Relaxed structures from a DFT study of Ag at the Σ5 (210)[001] symmetric tilt grain boundary in bcc W

They can include metastable forms and reference structures, such as a clean host or a free molecule. Learned potentials proposed many of the starting structures, and made any amorphous part.

A periodic cell (1 Ag and 145 W atoms), relaxed in r2SCAN with the first 21 atoms held:
146
Lattice="12.676 0 0 0 7.0861 0 0 0 26.4684" pbc="T T T"
W 3.169 1.642 0
W 10.769 1.749 0.143
W 0.669 1.755 0.319
W 5.544 4.136 1.034
W 2.366 4.169 1.057
W 8.754 4.179 1.052
W 11.907 4.211 1.064
W 7.132 6.47 1.429
W 4.016 6.428 1.463
W 10.299 6.393 1.517
W 0.834 6.362 1.565
W 5.504 6.362 24.903
W 2.322 6.428 25.006
W 8.715 6.393 24.951
W 11.882 6.47 25.039
W 0.794 4.136 25.435
W 3.972 4.169 25.412
W 7.107 4.211 25.404
W 10.26 4.179 25.416
W 5.669 1.755 26.15
W 8.245 1.749 26.325
W 5.564 1.443 2.299
W 8.788 1.414 2.393
W 2.384 1.393 2.483
W 11.903 1.383 2.525
W 0.801 3.53 3.139
W 3.968 3.542 3.103
W 7.158 3.545 3.092
W 10.336 3.543 3.123
W 5.57 5.698 3.703
W 8.735 5.693 3.746
W 2.397 5.679 3.769
W 11.902 5.677 3.782
W 0.808 0.693 4.53
W 3.992 0.697 4.484
W 7.148 0.703 4.462
W 10.314 0.696 4.512
W 2.396 2.829 5.236
W 5.566 2.84 5.199
W 8.732 2.833 5.211
W 11.9 2.839 5.26
W 0.808 4.963 5.915
W 3.982 4.961 5.877
W 7.147 4.962 5.869
W 10.314 4.965 5.904
W 8.735 0 6.605
W 2.39 7.082 6.621
W 5.566 7.084 6.583
W 11.897 7.077 6.649
W 3.982 2.114 7.332
W 7.142 2.116 7.326
W 0.808 2.113 7.36
W 10.309 2.114 7.353
W 2.392 4.238 8.012
W 8.729 4.239 8
W 11.897 4.245 8.049
W 5.561 4.251 8.012
W 3.936 6.392 8.681
W 7.18 6.392 8.673
W 0.794 6.378 8.766
W 10.323 6.379 8.759
W 2.389 1.386 9.491
W 5.56 1.357 9.493
W 8.726 1.388 9.484
W 11.895 1.372 9.525
W 0.812 3.538 10.13
W 3.98 3.515 10.1
W 7.133 3.519 10.097
W 10.3 3.538 10.125
Ag 5.555 5.759 10.698
W 2.427 5.674 10.783
W 8.691 5.676 10.768
W 11.894 5.633 10.947
W 0.765 0.639 11.784
W 10.344 0.646 11.777
W 3.902 0.735 11.83
W 7.207 0.745 11.823
W 2.411 2.927 12.175
W 5.553 2.889 12.173
W 8.693 2.938 12.172
W 11.889 2.953 12.198
W 4.245 5.338 13.039
W 6.892 5.348 13.006
W 1.764 5.431 13.312
W 9.364 5.46 13.294
W 11.896 5.331 13.558
W 0.776 2.908 14.292
W 10.309 2.917 14.288
W 3.929 2.976 14.276
W 7.153 2.991 14.27
W 5.542 0.642 14.645
W 2.405 0.7 14.705
W 8.669 0.699 14.693
W 11.874 0.734 14.792
W 3.911 5.678 15.592
W 7.147 5.675 15.572
W 0.775 5.71 15.742
W 10.298 5.707 15.739
W 5.533 3.557 16.33
W 8.726 3.55 16.347
W 2.344 3.549 16.353
W 11.875 3.566 16.371
W 7.114 1.404 16.944
W 0.778 1.417 17.011
W 3.949 1.403 16.957
W 10.289 1.417 17.004
W 2.368 6.399 17.735
W 5.531 6.395 17.695
W 8.696 6.401 17.724
W 11.873 6.4 17.768
W 3.943 4.26 18.436
W 7.117 4.26 18.426
W 0.778 4.259 18.491
W 10.288 4.26 18.482
W 2.362 2.128 19.13
W 5.528 2.127 19.102
W 8.699 2.129 19.12
W 11.87 2.129 19.149
W 3.943 0.006 19.829
W 7.111 0.006 19.816
W 0.778 0.014 19.884
W 10.286 0.013 19.868
W 2.361 4.976 20.581
W 5.528 4.974 20.551
W 8.698 4.978 20.568
W 11.87 4.978 20.598
W 3.943 2.844 21.224
W 7.111 2.845 21.208
W 0.775 2.846 21.281
W 10.279 2.845 21.262
W 5.526 0.702 21.932
W 2.349 0.707 21.983
W 8.7 0.705 21.958
W 11.868 0.713 22.009
W 3.943 5.687 22.699
W 7.11 5.683 22.682
W 10.281 5.699 22.728
W 0.772 5.708 22.761
W 5.539 3.535 23.329
W 8.677 3.549 23.346
W 2.372 3.552 23.36
W 11.857 3.554 23.375
W 7.11 1.384 23.946
W 3.954 1.4 23.981
W 10.228 1.418 24.074
W 0.779 1.447 24.172

A slab (1 Ag and 145 W atoms), relaxed in r2SCAN with the first 21 atoms held:
146
Lattice="12.676 0 0 0 7.0861 0 0 0 38.6" pbc="T T F"
W 5.509 6.376 17.733
W 2.324 6.441 17.822
W 8.72 6.402 17.778
W 11.882 6.481 17.849
W 0.792 4.147 18.247
W 3.969 4.187 18.225
W 7.107 4.219 18.223
W 10.26 4.182 18.231
W 5.672 1.766 18.973
W 8.247 1.747 19.135
W 3.168 1.678 19.284
W 10.762 1.746 19.426
W 0.662 1.762 19.589
W 5.533 4.149 20.318
W 2.357 4.187 20.337
W 8.745 4.184 20.334
W 11.898 4.22 20.34
W 4.002 6.439 20.74
W 7.122 6.482 20.714
W 0.82 6.38 20.831
W 10.286 6.406 20.784
W 2.315 4.889 6.497
W 11.897 4.89 6.499
W 0.768 2.866 7.104
W 3.87 2.884 7.123
W 10.344 2.884 7.125
W 7.11 2.753 7.166
W 2.369 0.749 7.742
W 5.526 0.806 7.74
W 8.691 0.805 7.743
W 11.845 0.75 7.746
W 0.768 5.676 8.385
W 3.94 5.684 8.372
W 10.276 5.684 8.376
W 7.108 5.755 8.456
W 5.527 3.578 9.097
W 8.689 3.577 9.101
W 2.353 3.546 9.158
W 11.86 3.547 9.161
W 0.768 1.401 9.836
W 3.947 1.423 9.825
W 7.109 1.433 9.846
W 10.268 1.423 9.831
W 5.531 6.385 10.514
W 8.686 6.385 10.517
W 2.364 6.38 10.55
W 11.849 6.381 10.556
W 3.946 4.268 11.245
W 0.768 4.273 11.271
W 7.109 4.262 11.25
W 10.269 4.268 11.254
W 5.521 2.14 11.943
W 8.697 2.14 11.949
W 2.347 2.137 11.965
W 11.865 2.138 11.97
W 7.112 0.011 12.647
W 0.766 0.019 12.688
W 3.929 0.014 12.656
W 10.286 0.016 12.669
W 2.349 4.984 13.394
W 5.522 4.988 13.37
W 8.697 4.989 13.38
W 11.864 4.985 13.402
W 3.935 2.859 14.046
W 7.109 2.859 14.032
W 0.768 2.858 14.088
W 10.279 2.86 14.066
W 2.342 0.714 14.797
W 5.521 0.712 14.758
W 8.703 0.714 14.775
W 11.864 0.719 14.816
W 3.937 5.699 15.516
W 7.11 5.696 15.503
W 10.28 5.709 15.537
W 0.767 5.718 15.569
W 5.536 3.55 16.15
W 2.37 3.56 16.175
W 8.675 3.561 16.162
W 11.854 3.562 16.184
W 3.955 1.412 16.802
W 7.11 1.4 16.758
W 10.23 1.431 16.882
W 0.779 1.456 16.979
W 5.548 1.458 21.584
W 8.774 1.431 21.678
W 2.374 1.414 21.765
W 11.896 1.4 21.802
W 0.794 3.55 22.414
W 3.957 3.563 22.39
W 7.146 3.562 22.378
W 10.329 3.56 22.401
W 2.391 5.701 23.048
W 5.559 5.719 22.995
W 8.723 5.709 23.025
W 11.895 5.695 23.06
W 7.139 0.719 23.746
W 0.806 0.714 23.807
W 3.985 0.717 23.766
W 10.302 0.713 23.787
W 2.391 2.857 24.519
W 5.558 2.859 24.477
W 8.725 2.858 24.493
W 11.894 2.861 24.534
W 0.806 4.988 25.193
W 3.977 4.987 25.173
W 7.139 4.984 25.158
W 10.307 4.987 25.179
W 2.398 0.012 25.91
W 5.559 0.017 25.881
W 8.717 0.018 25.887
W 11.892 0.014 25.918
W 0.805 2.142 26.623
W 3.975 2.14 26.611
W 7.141 2.138 26.589
W 10.305 2.137 26.604
W 2.389 4.266 27.313
W 5.549 4.267 27.297
W 8.721 4.273 27.297
W 11.903 4.268 27.326
W 0.807 6.386 28.042
W 3.964 6.379 28.039
W 7.134 6.383 27.993
W 10.316 6.382 28.028
W 2.387 1.425 28.726
W 5.547 1.419 28.73
W 8.722 1.405 28.73
W 11.903 1.425 28.744
W 7.14 3.546 29.391
W 10.307 3.547 29.412
W 3.971 3.56 29.444
W 0.804 3.583 29.467
W 2.348 5.741 30.141
W 5.585 5.688 30.148
W 8.728 5.678 30.181
W 11.898 5.692 30.195
W 0.8 0.802 30.826
W 3.96 0.778 30.836
W 7.144 0.757 30.809
W 10.322 0.757 30.835
W 2.42 2.797 31.407
W 5.602 2.859 31.449
W 11.82 2.89 31.44
W 8.708 2.868 31.465
W 7.124 4.863 32.071
W 10.251 4.906 32.068
Ag 4.055 5.144 32.38

A slab (1 Ag and 145 W atoms), relaxed in r2SCAN with the first 21 atoms held:
146
Lattice="12.676 0 0 0 7.0861 0 0 0 38.6" pbc="T T F"
W 5.509 6.376 17.733
W 2.324 6.441 17.822
W 8.72 6.402 17.778
W 11.882 6.481 17.849
W 0.792 4.147 18.247
W 3.969 4.187 18.225
W 7.107 4.219 18.223
W 10.26 4.182 18.231
W 5.672 1.766 18.973
W 8.247 1.747 19.135
W 3.168 1.678 19.284
W 10.762 1.746 19.426
W 0.662 1.762 19.589
W 5.533 4.149 20.318
W 2.357 4.187 20.337
W 8.745 4.184 20.334
W 11.898 4.22 20.34
W 4.002 6.439 20.74
W 7.122 6.482 20.714
W 0.82 6.38 20.831
W 10.286 6.406 20.784
W 2.315 4.889 6.497
W 11.898 4.889 6.499
W 0.768 2.866 7.104
W 3.87 2.884 7.123
W 10.345 2.884 7.126
W 7.111 2.753 7.166
W 2.369 0.749 7.742
W 5.526 0.806 7.741
W 8.691 0.804 7.744
W 11.845 0.75 7.747
W 0.769 5.676 8.385
W 3.94 5.684 8.372
W 10.276 5.684 8.377
W 7.108 5.755 8.456
W 5.527 3.578 9.097
W 8.689 3.577 9.101
W 2.354 3.546 9.158
W 11.86 3.547 9.161
W 0.769 1.401 9.836
W 3.948 1.423 9.826
W 7.109 1.433 9.846
W 10.268 1.423 9.831
W 5.532 6.385 10.514
W 8.686 6.384 10.517
W 2.364 6.38 10.55
W 11.849 6.38 10.556
W 3.946 4.268 11.245
W 0.768 4.273 11.271
W 7.109 4.262 11.251
W 10.27 4.268 11.254
W 5.522 2.14 11.943
W 8.697 2.14 11.949
W 2.348 2.137 11.965
W 11.865 2.138 11.97
W 7.112 0.011 12.647
W 0.766 0.018 12.688
W 3.929 0.014 12.656
W 10.286 0.016 12.669
W 2.349 4.984 13.395
W 5.522 4.988 13.37
W 8.697 4.989 13.38
W 11.864 4.984 13.402
W 3.936 2.859 14.046
W 7.109 2.859 14.032
W 0.768 2.858 14.087
W 10.279 2.86 14.067
W 2.342 0.714 14.797
W 5.521 0.712 14.758
W 8.703 0.714 14.775
W 11.864 0.719 14.816
W 3.937 5.699 15.516
W 7.11 5.696 15.503
W 10.28 5.709 15.537
W 0.767 5.717 15.569
W 5.536 3.55 16.15
W 2.37 3.56 16.175
W 8.675 3.562 16.162
W 11.854 3.561 16.184
W 3.956 1.411 16.801
W 7.11 1.4 16.758
W 10.229 1.431 16.882
W 0.779 1.456 16.979
W 5.547 1.458 21.585
W 8.774 1.432 21.68
W 2.374 1.413 21.764
W 11.896 1.401 21.803
W 0.793 3.547 22.411
W 3.958 3.565 22.393
W 7.148 3.559 22.375
W 10.328 3.563 22.405
W 2.391 5.7 23.048
W 5.561 5.719 22.995
W 8.724 5.71 23.027
W 11.894 5.695 23.061
W 7.14 0.72 23.748
W 0.807 0.713 23.809
W 3.986 0.714 23.762
W 10.303 0.712 23.784
W 2.391 2.857 24.52
W 5.559 2.858 24.476
W 8.725 2.857 24.494
W 11.896 2.86 24.535
W 0.806 4.985 25.184
W 3.977 4.988 25.177
W 7.14 4.981 25.152
W 10.308 4.989 25.187
W 2.395 0.012 25.909
W 5.564 0.016 25.879
W 8.716 0.015 25.893
W 11.895 0.012 25.918
W 0.807 2.143 26.624
W 3.976 2.129 26.598
W 7.141 2.144 26.6
W 10.309 2.129 26.605
W 2.39 4.268 27.317
W 5.559 4.268 27.293
W 8.724 4.27 27.299
W 11.898 4.267 27.324
W 0.806 6.383 28.025
W 3.968 6.384 28.04
W 7.14 6.376 27.988
W 10.317 6.384 28.047
W 2.386 1.419 28.741
W 5.56 1.414 28.73
W 8.723 1.414 28.734
W 11.902 1.419 28.746
W 3.978 3.549 29.401
W 10.308 3.547 29.406
W 7.142 3.562 29.414
W 0.805 3.586 29.454
W 2.383 5.69 30.193
W 5.545 5.685 30.155
W 8.74 5.686 30.157
W 11.903 5.69 30.197
W 7.143 0.744 30.806
W 0.804 0.78 30.809
W 3.969 0.797 30.842
W 10.316 0.796 30.849
W 2.437 2.875 31.442
W 11.849 2.875 31.445
W 5.577 2.854 31.451
W 8.707 2.853 31.453
W 4.031 4.886 32.042
W 10.255 4.885 32.044
Ag 7.142 5.112 32.449

A slab (1 Ag and 146 W atoms), relaxed in r2SCAN with the first 21 atoms held:
147
Lattice="12.676 0 0 0 7.0861 0 0 0 38.6" pbc="T T F"
W 5.509 6.376 17.733
W 2.324 6.441 17.822
W 8.72 6.402 17.778
W 11.882 6.481 17.849
W 0.792 4.147 18.247
W 3.969 4.187 18.225
W 7.107 4.219 18.223
W 10.26 4.182 18.231
W 5.672 1.766 18.973
W 8.247 1.747 19.135
W 3.168 1.678 19.284
W 10.762 1.746 19.426
W 0.662 1.762 19.589
W 5.533 4.149 20.318
W 2.357 4.187 20.337
W 8.745 4.184 20.334
W 11.898 4.22 20.34
W 4.002 6.439 20.74
W 7.122 6.482 20.714
W 0.82 6.38 20.831
W 10.286 6.406 20.784
W 2.315 4.889 6.497
W 11.898 4.89 6.499
W 0.768 2.866 7.104
W 3.87 2.884 7.123
W 10.344 2.884 7.125
W 7.11 2.754 7.166
W 2.369 0.749 7.742
W 5.526 0.806 7.741
W 8.691 0.805 7.743
W 11.845 0.751 7.747
W 0.769 5.676 8.385
W 3.94 5.685 8.372
W 10.276 5.684 8.376
W 7.108 5.755 8.456
W 5.527 3.578 9.097
W 8.689 3.577 9.101
W 2.354 3.546 9.158
W 11.86 3.548 9.161
W 0.769 1.401 9.836
W 3.947 1.423 9.826
W 7.109 1.433 9.846
W 10.268 1.423 9.831
W 5.531 6.385 10.514
W 8.686 6.385 10.517
W 2.364 6.38 10.55
W 11.849 6.381 10.556
W 3.946 4.268 11.245
W 0.768 4.273 11.271
W 7.109 4.263 11.251
W 10.269 4.268 11.254
W 5.521 2.14 11.943
W 8.697 2.141 11.949
W 2.348 2.137 11.965
W 11.865 2.139 11.97
W 7.112 0.011 12.647
W 0.766 0.019 12.688
W 3.929 0.014 12.656
W 10.286 0.017 12.669
W 2.349 4.984 13.395
W 5.522 4.989 13.37
W 8.697 4.989 13.38
W 11.864 4.985 13.402
W 3.935 2.859 14.046
W 7.109 2.859 14.032
W 0.768 2.859 14.088
W 10.279 2.86 14.067
W 2.342 0.714 14.797
W 5.521 0.713 14.758
W 8.703 0.715 14.775
W 11.864 0.719 14.816
W 3.937 5.699 15.517
W 7.11 5.696 15.503
W 10.28 5.709 15.537
W 0.767 5.718 15.569
W 5.536 3.55 16.15
W 2.37 3.56 16.175
W 8.675 3.562 16.162
W 11.854 3.562 16.184
W 3.955 1.411 16.801
W 7.11 1.4 16.758
W 10.23 1.431 16.883
W 0.779 1.456 16.979
W 5.547 1.456 21.584
W 8.774 1.431 21.678
W 2.373 1.413 21.764
W 11.896 1.402 21.803
W 0.793 3.549 22.413
W 3.958 3.562 22.39
W 7.148 3.559 22.375
W 10.329 3.562 22.403
W 2.392 5.701 23.046
W 5.561 5.717 22.994
W 8.723 5.708 23.026
W 11.894 5.696 23.059
W 7.14 0.72 23.748
W 0.807 0.714 23.806
W 3.987 0.715 23.764
W 10.301 0.713 23.785
W 2.392 2.859 24.518
W 5.56 2.859 24.476
W 8.724 2.859 24.495
W 11.895 2.861 24.534
W 0.806 4.986 25.186
W 3.979 4.986 25.172
W 7.14 4.982 25.158
W 10.306 4.988 25.183
W 2.397 0.016 25.908
W 5.564 0.02 25.877
W 8.716 0.019 25.892
W 11.893 0.015 25.918
W 0.806 2.143 26.626
W 3.981 2.135 26.602
W 7.14 2.139 26.597
W 10.303 2.135 26.609
W 2.39 4.271 27.311
W 5.557 4.269 27.298
W 8.724 4.27 27.305
W 11.897 4.271 27.318
W 0.806 6.379 28.028
W 3.975 6.383 28.022
W 7.14 6.38 27.998
W 10.309 6.384 28.029
W 2.387 1.424 28.744
W 5.557 1.412 28.741
W 8.725 1.412 28.745
W 11.9 1.424 28.75
W 7.141 3.547 29.405
W 0.805 3.571 29.439
W 3.975 3.551 29.41
W 10.309 3.55 29.414
W 2.396 5.708 30.159
W 5.56 5.684 30.184
W 8.723 5.684 30.186
W 11.889 5.709 30.162
W 7.143 0.749 30.822
W 0.803 0.787 30.828
W 3.962 0.776 30.838
W 10.321 0.777 30.846
W 2.418 2.88 31.461
W 5.569 2.883 31.49
W 8.714 2.884 31.494
W 11.868 2.88 31.463
W 7.14 4.84 32.097
W 3.982 4.904 32.074
W 10.303 4.905 32.076
Ag 0.807 5.123 32.443

A slab (1 Ag and 145 W atoms), relaxed in r2SCAN with the first 21 atoms held:
146
Lattice="12.676 0 0 0 7.0861 0 0 0 38.6" pbc="T T F"
W 5.509 6.376 17.733
W 2.324 6.441 17.822
W 8.72 6.402 17.778
W 11.882 6.481 17.849
W 0.792 4.147 18.247
W 3.969 4.187 18.225
W 7.107 4.219 18.223
W 10.26 4.182 18.231
W 5.672 1.766 18.973
W 8.247 1.747 19.135
W 3.168 1.678 19.284
W 10.762 1.746 19.426
W 0.662 1.762 19.589
W 5.533 4.149 20.318
W 2.357 4.187 20.337
W 8.745 4.184 20.334
W 11.898 4.22 20.34
W 4.002 6.439 20.74
W 7.122 6.482 20.714
W 0.82 6.38 20.831
W 10.286 6.406 20.784
W 2.315 4.889 6.497
W 11.898 4.89 6.499
W 0.768 2.866 7.104
W 3.87 2.884 7.123
W 10.345 2.884 7.125
W 7.111 2.753 7.166
W 2.369 0.749 7.741
W 5.526 0.806 7.741
W 8.691 0.805 7.743
W 11.845 0.75 7.746
W 0.769 5.676 8.385
W 3.94 5.685 8.372
W 10.276 5.684 8.376
W 7.108 5.755 8.456
W 5.527 3.578 9.097
W 8.69 3.577 9.101
W 2.354 3.546 9.158
W 11.861 3.547 9.161
W 0.769 1.401 9.836
W 3.948 1.423 9.825
W 7.109 1.433 9.846
W 10.268 1.423 9.831
W 5.532 6.385 10.514
W 8.686 6.385 10.517
W 2.364 6.38 10.55
W 11.849 6.381 10.556
W 3.946 4.268 11.245
W 0.768 4.273 11.271
W 7.109 4.262 11.25
W 10.27 4.268 11.254
W 5.522 2.14 11.943
W 8.697 2.14 11.949
W 2.348 2.137 11.965
W 11.865 2.138 11.97
W 7.112 0.011 12.647
W 0.766 0.019 12.688
W 3.929 0.014 12.656
W 10.286 0.016 12.669
W 2.349 4.984 13.394
W 5.522 4.988 13.37
W 8.697 4.989 13.38
W 11.864 4.985 13.402
W 3.936 2.859 14.046
W 7.109 2.859 14.032
W 0.768 2.859 14.088
W 10.28 2.86 14.067
W 2.342 0.714 14.797
W 5.521 0.712 14.758
W 8.703 0.715 14.775
W 11.864 0.719 14.816
W 3.937 5.699 15.516
W 7.11 5.696 15.503
W 10.281 5.709 15.537
W 0.767 5.718 15.569
W 5.537 3.55 16.15
W 2.37 3.56 16.175
W 8.675 3.562 16.162
W 11.854 3.561 16.184
W 3.956 1.412 16.802
W 7.111 1.4 16.758
W 10.23 1.431 16.883
W 0.779 1.456 16.979
W 5.549 1.457 21.585
W 8.774 1.431 21.679
W 2.372 1.413 21.765
W 11.897 1.401 21.805
W 0.793 3.551 22.417
W 3.956 3.562 22.388
W 7.148 3.561 22.376
W 10.33 3.561 22.401
W 2.389 5.7 23.048
W 5.558 5.718 22.995
W 8.727 5.709 23.026
W 11.896 5.696 23.061
W 7.14 0.718 23.743
W 0.807 0.713 23.81
W 3.984 0.718 23.766
W 10.305 0.716 23.788
W 2.389 2.857 24.523
W 5.56 2.858 24.471
W 8.725 2.857 24.489
W 11.898 2.859 24.539
W 7.14 4.982 25.149
W 0.806 4.988 25.201
W 3.977 4.985 25.166
W 10.308 4.987 25.177
W 2.392 0.017 25.914
W 5.56 0.023 25.873
W 8.719 0.022 25.887
W 11.898 0.016 25.924
W 0.806 2.139 26.642
W 3.977 2.137 26.61
W 7.141 2.141 26.582
W 10.308 2.137 26.616
W 2.385 4.268 27.308
W 5.558 4.273 27.28
W 8.724 4.275 27.286
W 11.903 4.268 27.316
W 3.967 6.378 28.018
W 7.139 6.39 27.97
W 10.317 6.379 28.025
W 0.806 6.391 28.077
W 5.559 1.413 28.736
W 8.723 1.414 28.74
W 2.391 1.431 28.753
W 11.897 1.431 28.761
W 7.141 3.548 29.388
W 3.988 3.566 29.41
W 10.296 3.565 29.413
W 0.805 3.575 29.478
W 2.431 5.693 30.137
W 11.854 5.694 30.14
W 5.57 5.697 30.155
W 8.714 5.697 30.157
W 3.95 0.768 30.814
W 7.143 0.772 30.805
W 10.333 0.768 30.82
Ag 0.806 0.712 31.16
W 2.522 3.01 31.419
W 11.764 3.01 31.42
W 5.586 2.895 31.48
W 8.697 2.896 31.482
W 7.139 4.812 32.105
W 4.046 4.991 32.059
W 10.24 4.991 32.06

A slab (1 Ag and 145 W atoms), relaxed in r2SCAN with the first 21 atoms held:
146
Lattice="12.676 0 0 0 7.0861 0 0 0 38.6" pbc="T T F"
W 5.509 6.376 17.733
W 2.324 6.441 17.822
W 8.72 6.402 17.778
W 11.882 6.481 17.849
W 0.792 4.147 18.247
W 3.969 4.187 18.225
W 7.107 4.219 18.223
W 10.26 4.182 18.231
W 5.672 1.766 18.973
W 8.247 1.747 19.135
W 3.168 1.678 19.284
W 10.762 1.746 19.426
W 0.662 1.762 19.589
W 5.533 4.149 20.318
W 2.357 4.187 20.337
W 8.745 4.184 20.334
W 11.898 4.22 20.34
W 4.002 6.439 20.74
W 7.122 6.482 20.714
W 0.82 6.38 20.831
W 10.286 6.406 20.784
W 2.29 4.928 6.491
W 11.858 4.881 6.5
W 0.736 2.886 7.094
W 10.324 2.885 7.142
W 3.787 3.006 7.136
W 7.332 3.128 7.204
Ag 5.575 0.773 7.48
W 11.846 0.761 7.745
W 2.353 0.768 7.768
W 8.663 0.8 7.787
W 7.13 5.642 8.419
W 0.751 5.681 8.395
W 3.908 5.689 8.373
W 10.259 5.702 8.372
W 5.534 3.549 9.076
W 11.857 3.548 9.176
W 2.344 3.56 9.154
W 8.732 3.582 9.184
W 0.763 1.407 9.83
W 3.932 1.42 9.823
W 7.12 1.439 9.822
W 10.27 1.405 9.828
W 5.529 6.391 10.475
W 8.686 6.372 10.536
W 2.364 6.376 10.551
W 11.847 6.384 10.561
W 3.945 4.272 11.241
W 0.769 4.274 11.28
W 7.098 4.264 11.252
W 10.283 4.274 11.289
W 5.519 2.133 11.929
W 2.352 2.137 11.953
W 8.696 2.135 11.956
W 11.868 2.134 11.984
W 3.934 0.011 12.648
W 7.106 0.01 12.637
W 0.769 0.02 12.688
W 10.283 0.017 12.672
W 2.351 4.981 13.396
W 5.519 4.986 13.36
W 8.695 4.985 13.392
W 11.867 4.984 13.409
W 3.939 2.855 14.038
W 7.105 2.855 14.027
W 0.769 2.856 14.091
W 10.28 2.856 14.075
W 2.345 0.715 14.792
W 5.522 0.709 14.755
W 8.7 0.713 14.775
W 11.865 0.716 14.82
W 3.938 5.698 15.515
W 7.108 5.694 15.503
W 10.279 5.708 15.539
W 0.771 5.716 15.568
W 5.535 3.55 16.146
W 2.371 3.558 16.177
W 8.675 3.558 16.165
W 11.856 3.561 16.184
W 3.956 1.411 16.799
W 7.109 1.398 16.758
W 10.231 1.43 16.883
W 0.778 1.455 16.978
W 5.547 1.456 21.583
W 8.775 1.431 21.678
W 2.373 1.414 21.764
W 11.896 1.402 21.804
W 0.792 3.55 22.413
W 3.957 3.563 22.391
W 7.148 3.559 22.375
W 10.329 3.563 22.402
W 2.391 5.701 23.046
W 5.56 5.719 22.993
W 8.723 5.709 23.025
W 11.895 5.697 23.059
W 7.14 0.72 23.747
W 0.807 0.715 23.808
W 3.986 0.716 23.764
W 10.302 0.714 23.786
W 2.392 2.86 24.519
W 5.559 2.859 24.475
W 8.725 2.859 24.493
W 11.895 2.863 24.534
W 0.806 4.988 25.187
W 3.978 4.987 25.173
W 7.14 4.981 25.154
W 10.308 4.989 25.183
W 2.397 0.017 25.909
W 5.563 0.019 25.876
W 8.717 0.018 25.89
W 11.893 0.016 25.918
W 0.806 2.145 26.627
W 3.979 2.136 26.605
W 7.14 2.14 26.594
W 10.305 2.136 26.611
W 2.387 4.271 27.313
W 5.557 4.269 27.294
W 8.725 4.27 27.3
W 11.9 4.27 27.319
W 0.805 6.384 28.035
W 3.965 6.383 28.03
W 7.14 6.38 27.98
W 10.319 6.384 28.038
W 2.384 1.43 28.742
W 5.556 1.406 28.736
W 8.726 1.407 28.741
W 11.903 1.431 28.747
W 7.141 3.54 29.397
W 10.311 3.55 29.42
W 3.974 3.55 29.415
W 0.805 3.594 29.459
W 2.375 5.714 30.174
W 5.562 5.681 30.166
W 8.722 5.681 30.168
W 11.91 5.714 30.177
W 7.143 0.741 30.817
W 0.804 0.82 30.815
W 3.945 0.767 30.845
W 10.339 0.766 30.852
W 2.448 2.904 31.448
W 5.578 2.869 31.483
W 8.705 2.87 31.486
W 11.838 2.904 31.451
W 7.14 4.798 32.107
W 4.056 4.938 32.059
W 10.23 4.938 32.061
